Q: What does r2SCAN+rVV10 give for BaAu2As4 (barium gold arsenide) (space group No. 70)?
A: The electron effective mass m* is 0.21 m_0.

Q: What does r²SCAN give for Ba3LaInW2O12 (space group R3m)?
A: The electron effective mass m* is 2.50 m_0.

Task: estimate the r²SCAN result for HoErO2(CN2) (space group No. 156).
Answer: electron effective mass m* 0.71 m_0

Q: What does r²SCAN give for CeNpN2Te (space group No. 107)?
A: The electron effective mass m* is 39.00 m_0.

Task: estimate the r2SCAN+rVV10 result for C5H6AgN3O2 (space group No. 43).
Answer: electron effective mass m* 4.40 m_0

Q: What does r²SCAN give for YSbO4 (space group No. 2)?
A: The electron effective mass m* is 0.56 m_0.

Task: estimate the r2SCAN+rVV10 result for K6H2Cl3F (space group C2/m).
Answer: electron effective mass m* 0.98 m_0

Task: estimate the r²SCAN result for K2CN4O5 (space group P21/c).
Answer: electron effective mass m* 5.80 m_0

Q: What does r2SCAN+U give for MgTi4O8 (magnesium titanium oxide) (space group No. 216)?
A: The electron effective mass m* is 1.80 m_0.

Q: What does r2SCAN+rVV10 give for Rb2ZnSbH (space group No. 11)?
A: The electron effective mass m* is 0.66 m_0.

Task: estimate the r2SCAN+rVV10 result for GaSiPS (space group P3m1).
Answer: electron effective mass m* 0.48 m_0

Q: What does r2SCAN+rVV10 give for C8H14N2O9Sr (space group No. 15)?
A: The electron effective mass m* is 12.00 m_0.